Simulation summary

crystal; space group; system; method; result
RuAl2; I4/mmm, #139; +0.75% biaxial strain in the (100) plane; PET-OMat-S (machine-learned potential); cell volume per atom 14.1 Å^3/atom
MgLu3Rh3Cu2; Amm2, #38; +1.6% biaxial strain in the (001) plane; DFT (r2SCAN); "maximum first-shell bond length around rhodium 2.935 Å; lattice strain Δd/d0 of the (001) planes -1.775 %"
Pb3O4; P42/mbc; -1.2% uniaxial strain along [110]; DFT-PBEsol; "hole effective mass (harmonic mean over directions) 1.033 m_e; energy relative to the unstrained structure 0.670 meV atom⁻¹; uniaxial tensile stress (negative in compression) -0.754 GPa"
NbS; P-6m2; -0.75% uniaxial strain along [1-100]; DFT (r2SCAN); "density of states within about 0.2 eV of the Fermi energy 0.597 states/eV per atom; mean Fermi velocity ⟨vF⟩ 5.813 10⁵ m/s; energy relative to the unstrained structure 0.650 meV atom⁻¹; uniaxial tensile stress (negative in compression) -1.851 GPa"
InGaAsSb; P4/mmm; -; hybrid DFT (HSE06); "density of states within about 0.2 eV of the Fermi energy 0.449 states/eV per atom; mean Fermi velocity ⟨vF⟩ 9.625 10⁵ m/s"
bismuthinite (Bi2S3); -; +3% biaxial strain in the (100) plane, other dimensions held; r2SCAN+rVV10; hole effective mass (harmonic mean over directions) 2.010 m_e
Ti3Au2In; P4/mmm, #123; -; DFT-PBEsol; "density of states within about 0.2 eV of the Fermi energy 1.143 states/eV per atom; spin polarization near EF 0.04 %"
La3PtGa5; P-62m, #189; -; DFT (r2SCAN); formation energy per atom -0.81 eV atom⁻¹